Calculated properties

r²SCAN gives HfNF (P21/c) (at 300 K) an upper cut-off frequency enclosing 50% of the integrated spectral thermal conductivity κ(ω) for 100 nm grains of 115 cm⁻¹ and an upper cut-off frequency enclosing 90% of the integrated spectral thermal conductivity κ(ω) for 100 nm grains of 565 cm⁻¹.
r²SCAN predicts that Sr$_2$H$_3$I (P-3m1) has an energy above the convex hull of 2 meV/atom, a cohesive energy per atom of 2.99 eV per atom, a ρ of 4.25 g/cm³ and a DFT+SOC formation energy of -1.009 eV per atom.
r²SCAN predicts that LaScO$_2$S (P4mm) (remark: without LO-TO splitting) has a highest optical phonon frequency at Γ of 490 cm⁻¹.
HSE06 + spin-orbit coupling predicts that NaSrAs (P-62m) has an intrinsic a-axis conductivity per unit relaxation time (σ$_a$/τ) at T = 900 K of 0.00023 ×10¹⁸ per Ω m s and a σ$_{cc}$/τ at zero doping and T = 900 K of 0.00032 ×10¹⁸ per Ω m s.
r2SCAN+U and HSE06 predicts that Ca2CrAsO6 (P21/m) has a wavenumber of the highest-lying longitudinal polar phonon of 784 cm⁻¹.
r²SCAN predicts that GaSbF$_6$ (C2/m) (remark: has imaginary modes) has an electronic part of the relative permittivity (ε$_{el}$) of 2.58, a RI of 1.61, a birefringence Δn of 0.012, a R (below E$_g$) of 0.054, an optical polarizability of 10.2 Å³ per formula unit and a wavenumber of the highest-lying longitudinal polar phonon of 576 cm⁻¹.
r²SCAN predicts that SrZnZr$_2$N$_4$ (Cmcm) (evaluated at temperature T = 300 K) has a cubic anharmonicity of the forces at classical thermal amplitudes as a percentage of the harmonic term of 13, a percent 4-phonon contribution to τ⁻¹ of heat-carrying phonons of 20 and a percentage of κ$_{lat}$ carried by phonon coherences of 15.
r2SCAN + spin-orbit coupling gives AgBi$_2$CuO$_2$Se$_2$ (P-4m2) (remark: The undoped crystal's own electrons and holes change the coefficient by 10 μV/K or more up to 10¹⁹ per cm³ at 600 K and up to 10²⁰ at 900 K, and the second set's often at heavier doping and lower temperature too. Those values, of which some even have their sign reversed, hang on the gap, and on giving electrons and holes the same relaxation time. r2SCAN usually makes a gap too narrow. HSE06 gives these bands a gap of 0.83 eV) a thermoelectric power of the undoped crystal at 300 K with density-of-states scattering of -636 uV/K, a thermoelectric power of the undoped crystal at 600 K with density-of-states scattering of -302 uV/K and a thermoelectric power of the undoped crystal at 900 K with density-of-states scattering of -202 uV/K.